The (010) surface plane of Sr2ZnNAs [No. 11] (8.0 Å thick) was studied in MS-PBEl (remark: doubtful: it includes the strain energy of another functional's geometry), where its E_surf equals 0.9 J/m2.
Within GGA-PBEsol, the (001) surface plane of LaPdIn2 [No. 63] (14.9 Å thick) is found to have a density of states within about 0.2 eV of the Fermi energy of 0.611 states/eV per atom.
The neutral molybdenum vacancy (V_Mo) (6-fold site) in Mo9NiSi6 [No. 5] (32-atom simulation cell) was studied in SOGGA11, where its density of states within about 0.4 eV of the Fermi energy equals 0.556 states/eV per atom.
The (100) surface plane of Ba2Sr3Pd [No. 71] (4.4 Å thick) was studied in r²SCAN+SOC, where its density of states within about 0.2 eV of the Fermi energy equals 1.479 states/eV per atom.
Within HSE, Mg2TaPt3 [No. 123] (remark: doubtful: it includes the strain energy of another functional's geometry) is found to have a ΔHf of -0.9 eV per atom.
Within LC-ωPBE, beta-MoSi2 [P6222] is found to have a calculated maximum gap around the Fermi energy of 4.517 eV and a calculated E_LUMO − E_HOMO of 4.517 eV.
Within GW (G0W0@r²SCAN), the (100) surface of RuPS [P21/c] (10.7 Å film) is found to have a calculated bandgap of 0.9 eV.
Within r²SCAN, ordered In2Te0.5S0.5 [No. 12] is found to have a density of states within about 0.4 eV of the Fermi energy of 0.285 states/eV per atom.
Within r²SCAN, a hafnium substitutional on tantalum (Hf_Ta) in MgTaRu2 [No. 225] (12.5% Hf doping) is found to have a density of states within about 0.4 eV of the Fermi energy of 0.722 states/eV per atom.
Within r²SCAN, a sulfur substitutional on phosphorus (S_P) (next to 1 Al and 3 Ga) in Ga7AlN6P2 [No. 8] (1 out of 4) is found to have a calculated E_LUMO − E_HOMO of 0.000 eV.
The (11-20) surface plane of AgCl [No. 160] (8.4 Å thick) was studied in GGA-PBEsol (remark: doubtful: the cells may differ in a second way, such as a distortion that only some of them made, so their differences needn't come from the stated change), where its E_surf equals 0.1 J/m2.
A scandium substitutional on molybdenum (Sc_Mo) in Ba2NbMoO6 [No. 225] (1 out of 4) was studied in r²SCAN, where its lattice parameter along the a axis equals 8.211 Å, its ⟨d⟩ from the doped site to its 6 NNs equals 2.107 Å and its per-atom volume change ΔV/V0 equals 0.165 %.
LaOs2GaCuC [P4mm] was studied in HSE, where its volume equals 16 Å^3/atom.
Within TASK, Co substituting for Pt (site 2 of 5) in NbPt12Zn3 [P4/mmm] (1 in 24) is found to have a density of states within about 0.4 eV of the Fermi energy of 0.601 states/eV per atom, a spin polarization near the Fermi level of -3.42 %, a total spin magnetic moment of the cell of 3.414 μB and a largest on-site spin moment of 2.363 μB.
Within rVV10, a phosphorus substitutional on sulfur (P_S) (site 2 of 3) in Zr2TiS6 [No. 164] (1 out of 24) (remark: doubtful) is found to have a total spin magnetic moment of the cell of 0.333 μB and a largest on-site spin moment of 0.068 μB.
Within r²SCAN+rVV10, B6P5N [P-62m] is found to have a ΔHf of -0.1 eV per atom.
Within r²SCAN, NiPd3Cu2Sn2 [No. 47] is found to have a ΔHf of -0.2 eV per atom.
Within LDA, K3ScH5F [No. 1] (remark: doubtful: it includes the strain energy of another functional's geometry) is found to have a mixing energy relative to K3ScF6 and K3ScH6 in the C2/m structure of -6.280 meV per atom.
The (110) surface plane of TiRh8 [No. 139] (22.8 Å thick) was studied in r²SCAN, where its average nearest-neighbour interatomic distance equals 2.655 Å, its film thickness (nucleus to nucleus) equals 20.79 Å and its closest atom–atom distance equals 2.612 Å.
A neutral Xe interstitial in K2CdPbO4 [P2/m] (32-atom cell, from the pure elements) was studied in AM05 (remark: doubtful: it includes the strain energy of another functional's geometry), where its ΔEf equals 5.6 eV.
Within r²SCAN+D3(BJ), a neutral Nb vacancy in NbTeBr3 [P2/c] (40-atom cell) is found to have a total spin magnetic moment of the cell of 1 μB and a largest on-site spin moment of 0.365 μB.
RhNi4Al5 [No. 123] was studied in r²SCAN+rVV10 (remark: doubtful: it includes the strain energy of another functional's geometry), where its ΔHf equals -0.8 eV per atom.
Within HSE, LiMnPO5 [No. 2] is found to have a lattice parameter along the a axis of 5.096 Å, a b of 5.177 Å and a c-axis length of 6.814 Å.
CuAgZnSiS2Te2 [No. 5] was studied in optB88-vdW, where its density of states within about 0.4 eV of the Fermi energy equals 0.070 states/eV per atom.